Simulation summary

Within r2SCAN+SOC, HfTi3N2 (P4mm) is found to have an electronic density of states near the Fermi level (within about 0.2 eV) of 0.460 states/eV per atom.